First-principles data

Calculations on BaCdOSe in P63mc, hexagonal with HSE06 yield a calculated band gap of 2.66 eV.

Calculations on V5Mo4 in I4/mmm, tetragonal with r2SCAN yield a calculated band gap of 0.00 eV.

Calculations on Ba5As2OS in Cmc21 with HSE06 yield a calculated band gap of 1.15 eV.

Calculations on K4(H6TeO6)(P4O12)·2H2O in C2/c, monoclinic with HSE06 yield a calculated band gap of 5.94 eV.

With HSE06, we obtain for NaNiAl3Cl12 in P21/c, monoclinic a calculated band gap of 4.54 eV.

Calculations on NpPuBr5 in P21/m, monoclinic with HSE06 yield a calculated band gap of 0.69 eV.

Calculations on TlCaO2Cl in P21/m with HSE06 yield a calculated band gap of 3.15 eV.

Calculations on K2La2O(BO3)2 in P21/c, monoclinic with r2SCAN yield a calculated band gap of 4.78 eV.

Calculations on CsCuPaTe3 in Cmcm, orthorhombic with r²SCAN+rVV10 yield a calculated band gap of 0.76 eV.

With r2SCAN, we obtain for ScPdZn in P-62m, hexagonal a calculated band gap of 0.00 eV.

Calculations on Ti5Ge3 in P63/mcm, hexagonal with r2SCAN yield a calculated band gap of 0.00 eV. Experimentally, it has a band gap of 0 eV (metallic, no gap).

With r2SCAN, we obtain for Mg6CuIn3 in P21/m, monoclinic a calculated band gap of 0.00 eV.